Computed values

Task: estimate the PW91 result for tetragonal TiCoNiAl in #99.
Answer: magnetic moment per atom 0.19 Bohr magnetons per atom

Q: What does PET-OMAD-S (machine-learned potential) give for trigonal Ga$_3$PBiSb in #156?
A: The min. optical phonon freq. at Γ (imag. as negative) is 30.71 cm-1.

Q: What does PBE+D3(BJ) give for MgAl2SiO6 in P-3m1 (+1.5% biaxial strain in the (0001) plane)?
A: The ε$_⊥$ (normal to the (0001) plane) is -1.121 %.

Q: What does PBEsol give for rhombohedral In$_3$AlP$_2$As$_2$ in #160?
A: The average volume per atom is 25.4 Å³ per atom.

Q: What does PET-OMAD-S (machine-learned potential) give for monoclinic Pt$_2$Bi$_3$Sb in #4?
A: The formation energy is -0.30 eV/atom.

Task: estimate the PBE result for tetragonal VCo$_2$Ni$_{13}$Ga$_4$ in #123.
Answer: average volume per atom 11.4 Å³ per atom

Task: estimate the PBEsol+SOC result for rock-salt NaCl in Fm-3m.
Answer: orientationally averaged effective hole mass (harmonic average) 1.251 m_0

Q: What does PBEsol give for HfRuTi2O8 in P2?
A: The magnetic moment per atom is 0.17 Bohr magnetons per atom.